DFT-LDA predicts that Ag1 Bi2 Pt1(11-20) surface (P-3m1) (d_slab = 8.9 Å) has a density of states within about 0.2 eV of the Fermi energy of 0.499 states/eV per atom.
DFT (PBEsol) predicts that Ge2 W1 Zr2(100) surface (P4/mbm) (d_slab = 10.2 Å) has a density of states within about 0.2 eV of the Fermi energy of 0.772 states/eV per atom.
DFT (PBEsol) predicts that Au1 V5(100) surface (Cmmm) (d_slab = 6.5 Å) has a density of states within about 0.2 eV of the Fermi energy of 1.411 states/eV per atom.
rev-vdW-DF2 predicts that the (10-10) surface of Au3CuIn2Sn6 (P-3m1) (7.6 Å film) has a density of states within about 0.2 eV of the Fermi energy of 0.338 states/eV per atom.
HSE06 hybrid DFT predicts that Al3 V4(100) surface (I4/mmm) (d_slab = 4.7 Å) has a density of states within about 0.2 eV of the Fermi energy of 0.437 states/eV per atom.
SG4 predicts that Al1 Pt1 Y2(110) surface (P4/mmm) (d_slab = 10.0 Å) has a density of states within about 0.2 eV of the Fermi energy of 0.617 states/eV per atom.
vdW-DF3-opt1 predicts that I6 Na2 Tc1 (R-3) has a density of states within about 0.2 eV of the Fermi energy of 1.155 states/eV per atom.
HSE06 hybrid DFT predicts that Y2PTe (R-3m) has a density of states within about 0.2 eV of the Fermi energy of 0.328 states/eV per atom and a mean magnitude of the group velocity on the Fermi surface of 6.690 10⁵ m/s.
DFT (PBEsol) predicts that Al2 La3 Mg1(10-10) surface (P-3m1) (d_slab = 9.3 Å) has a density of states within about 0.2 eV of the Fermi energy of 0.779 states/eV per atom.
HSE06 hybrid DFT predicts that the (110) surface of Ti3MoNi2 (P4/mmm) (6.6 Å film) has a density of states within about 0.2 eV of the Fermi energy of 0.671 states/eV per atom.
SOGGA gives Fe1 Rh2 Sn1(100) surface (I4/mmm) (d_slab = 4.1 Å) a density of states within about 0.2 eV of the Fermi energy of 1.095 states/eV per atom, a near-EF spin polarization of -46.31 % and a largest atomic spin magnetic moment of 3.161 μ_B.
HSE12s predicts that Mo1 Ni3 Pt3(0001) surface (P63/m) (d_slab = 10.7 Å) has a density of states within about 0.2 eV of the Fermi energy of 0.637 states/eV per atom.
r2SCAN meta-GGA predicts that Co1 Ga1 Ru1 V1(110) surface (F-43m) (d_slab = 6.2 Å) (remark: doubtful) has a density of states within about 0.2 eV of the Fermi energy of 0.717 states/eV per atom, a near-EF spin polarization of -13.21 % and a largest atomic spin magnetic moment of 1.373 μ_B.
r2SCAN meta-GGA predicts that Cr1 Ge3 Ti4(101) surface (I4/mcm) (d_slab = 8.8 Å) has a density of states within about 0.2 eV of the Fermi energy of 0.957 states/eV per atom.
DFT-LDA gives Cr2 Ru1 V3 (P4/mmm) a density of states within about 0.2 eV of the Fermi energy of 0.713 states/eV per atom.
vdW-DF-C09 predicts that a (11-20) film of KZrTe2 (about 8 Å thick (on the ordered crystal's own axes)) has a density of states within about 0.2 eV of the Fermi energy of 0.580 states/eV per atom.